First-principles data

We ran WC on trigonal PbSi₇C₈ in P3m1 (remark: doubtful: it includes the strain energy of another functional's geometry) and found that its formation energy per atom is 0.06 eV/atom. We ran SevenNet-l3i5+D3(BJ) (machine-learned potential) on monoclinic InScY₆N₈ in C2/m and found that its formation energy per atom is -1.64 eV/atom. When trigonal In₂BAlAs₄ in P3m1 is calculated with PBEsol, the formation energy per atom is 0.04 eV/atom. When HfSi2 in P6/mmm is calculated with PBEsol, the formation energy per atom is -0.24 eV/atom. When trigonal BePb₂S₂Se in P3m1 is calculated with PBEsol, the formation energy per atom is -0.41 eV/atom. When CdMgTe2 in P3m1 is calculated with SevenNet-l3i5 (machine-learned potential), the formation energy per atom is -0.67 eV/atom. We ran SevenNet-0 (machine-learned potential) on rhombohedral Al₄AgPtRu₂ in R-3m and found that its formation energy per atom is -0.62 eV/atom. When tetragonal Sn₂LaKS₆ in P4/mmm is calculated with PET-OMAD-S (machine-learned potential), the formation energy per atom is -0.77 eV/atom. We ran r2SCAN on CaF2-type CoSi₂ (remark: doubtful: it includes the strain energy of another functional's geometry) and found that its formation energy per atom is -0.42 eV/atom. When it is measured, the formation enthalpy is -102.9 kJ/mol. We ran r2SCAN on monoclinic NbTaTiN₃ in C2/m and found that its formation energy per atom is -1.41 eV/atom. When Be3MnAu3Cd in R3 is calculated with PBEsol, the formation energy per atom is 0.01 eV/atom. We ran MACE-MPA-0 (machine-learned potential) on Ru3PtNiSi5 in P4mm and found that its formation energy per atom is -0.47 eV/atom.